DFT results

formula & symmetry & method & result \\
\hline
BaInAl & C2/m & DFT-r2SCAN & Al–Al nearest-neighbor distance 2.75 Å; minimum In–Al interatomic distance 2.96 Å; minimum Ba–In interatomic distance 3.46 Å \\
Sr₅Pd₂Au & I4/mcm & DFT-r2SCAN & Pd–Pd nearest-neighbor distance 2.78 Å; minimum Sr–Pd interatomic distance 3.21 Å; minimum Sr–Au interatomic distance 3.47 Å \\
CaPtAl₂ & R3m & DFT-r2SCAN & minimum Pt–Al interatomic distance 2.51 Å; minimum Ca–Pt interatomic distance 2.95 Å \\
Cs3Sn2I2Br5 & I4/mmm & r2SCAN+rVV10 & minimum Sn–Br interatomic distance 2.89 Å; minimum Sn–I interatomic distance 3.12 Å; minimum Cs–I interatomic distance 3.81 Å; minimum Cs–Br interatomic distance 3.82 Å \\
Hf₂Co₂Ir & P4/mbm & DFT-r2SCAN & Co–Co nearest-neighbor distance 2.25 Å; minimum Hf–Co interatomic distance 2.50 Å; minimum Co–Ir interatomic distance 2.74 Å \\
Mg₃Rh₅P₂ & P4/mbm & DFT-r2SCAN & minimum Rh–P interatomic distance 2.27 Å; minimum Mg–P interatomic distance 2.67 Å; minimum Mg–Rh interatomic distance 2.71 Å \\
Li₈Rh₄O₁₁ & P1 & DFT-r2SCAN & minimum Li–O interatomic distance 1.91 Å; minimum Rh–O interatomic distance 1.95 Å \\
Tl₃Ac₂NpS₆ & C2/m & r2SCAN+rVV10 & minimum Np–S interatomic distance 2.83 Å; minimum Ac–S interatomic distance 2.98 Å; minimum Tl–S interatomic distance 3.22 Å \\
ZnSn(SO₄)₂ & R3̄ & DFT-r2SCAN & minimum S–O interatomic distance 1.48 Å; minimum Zn–O interatomic distance 2.09 Å; minimum Sn–O interatomic distance 2.79 Å \\
La2Co2GeSi & P4mm & DFT-r2SCAN & minimum Co–Si interatomic distance 2.36 Å; minimum Co–Ge interatomic distance 2.43 Å; minimum La–Co interatomic distance 2.98 Å \\
Co₅RuAl₆ & Cmmm & DFT-r2SCAN & minimum Co–Al interatomic distance 2.44 Å; minimum Ru–Al interatomic distance 2.49 Å \\
SrAu₂P₄ & Fddd & DFT-r2SCAN & P–P nearest-neighbor distance 2.21 Å; minimum Au–P interatomic distance 2.35 Å; minimum Sr–Au interatomic distance 3.28 Å \\
Ta7Ru6B8 & P6/m & DFT-r2SCAN & B–B nearest-neighbor distance 1.85 Å; minimum Ru–B interatomic distance 2.23 Å; minimum Ta–B interatomic distance 2.36 Å \\
Sr₂Cu₂Si & C2/c & DFT-r2SCAN & minimum Cu–Si interatomic distance 2.47 Å; minimum Sr–Cu interatomic distance 3.14 Å \\
La₃PdN & Pnma & DFT-r2SCAN & minimum La–N interatomic distance 2.60 Å; minimum La–Pd interatomic distance 2.97 Å \\
Ru₂GeSi & P4/mmm & DFT-r2SCAN & minimum Ru–Si interatomic distance 2.54 Å; minimum Ru–Ge interatomic distance 2.60 Å \\
SrTeO₄ (strontium tellurate) & I4₁/a & DFT-r2SCAN & minimum Te–O interatomic distance 1.83 Å; minimum Sr–O interatomic distance 2.58 Å \\
Rh₃Cu₇ & C2/m & DFT-r2SCAN & minimum Rh–Cu interatomic distance 2.55 Å; Cu–Cu nearest-neighbor distance 2.56 Å \\
Cd₂PAt & I4̄2d & r2SCAN+rVV10 & minimum Cd–P interatomic distance 2.47 Å; minimum Cd–At interatomic distance 3.15 Å \\
Ba₂AlMoO₆ & C2/m & r2SCAN+U & minimum Al–O interatomic distance 1.83 Å; minimum Mo–O interatomic distance 1.89 Å; minimum Ba–O interatomic distance 2.71 Å \\
Ir₂HfIn & I4/mmm & DFT-r2SCAN & minimum Ir–Hf interatomic distance 2.82 Å; minimum Ir–In interatomic distance 2.82 Å \\
LaIn₆Bi & Cmmm & DFT-r2SCAN & In–In nearest-neighbor distance 2.98 Å; minimum In–Bi interatomic distance 3.15 Å; minimum La–In interatomic distance 3.36 Å \\
AgMnPuO₆ & P3̄1c & DFT-r2SCAN & minimum Mn–O interatomic distance 1.90 Å; minimum Pu–O interatomic distance 2.01 Å; minimum Ag–O interatomic distance 2.36 Å \\
MgCuSn₂P₄ & I4̄ & DFT-r2SCAN & minimum Cu–P interatomic distance 2.28 Å; minimum Mg–P interatomic distance 2.52 Å; minimum Sn–P interatomic distance 2.52 Å \\
KAuC₂ & P4/mmm & DFT-r2SCAN & C–C nearest-neighbor distance 1.24 Å; minimum Au–C interatomic distance 1.98 Å; minimum K–C interatomic distance 3.07 Å \\
NiRh4Pd & P4/mmm & DFT-r2SCAN & minimum Ni–Rh interatomic distance 2.60 Å; Rh–Rh nearest-neighbor distance 2.66 Å; Pd–Pd nearest-neighbor distance 2.68 Å \\
LiPbRu₂O₈ & C2/m & DFT-r2SCAN & minimum Ru–O interatomic distance 1.71 Å; minimum Li–O interatomic distance 2.02 Å; minimum Pb–O interatomic distance 2.49 Å \\
Ni₅Ga₄Al & P4/mmm & DFT-r2SCAN & minimum Ni–Al interatomic distance 2.48 Å; minimum Ni–Ga interatomic distance 2.49 Å \\
TaBr₂F₂ & Immm & r2SCAN+rVV10 & minimum Ta–F interatomic distance 1.88 Å; minimum Ta–Br interatomic distance 2.56 Å \\
Sc₁₁Pt₄Ga₉ & Cmmm & DFT-r2SCAN & minimum Sc–Pt interatomic distance 2.63 Å; Ga–Ga nearest-neighbor distance 2.76 Å; minimum Pt–Ga interatomic distance 2.78 Å; minimum Sc–Ga interatomic distance 2.89 Å \\
Y₂BiF₁₁ & Ibam & DFT-r2SCAN & minimum Bi–F interatomic distance 2.10 Å; minimum Y–F interatomic distance 2.11 Å \\
NaFeN & P2₁/c & DFT-r2SCAN & minimum Fe–N interatomic distance 1.87 Å; minimum Na–N interatomic distance 2.48 Å \\